Be1 P4 Si2 Zn1 in I-4 by TPSSh -> computed widest gap in the density of states around E_F 1.891 eV, computed energy gap between occupied and unoccupied states 1.891 eV